DFT results

Within r2SCAN+U+rVV10, Sr₃Co₂O₅(OH)₂·2H₂O in #5 is found to have a bulk modulus K of 65 GPa.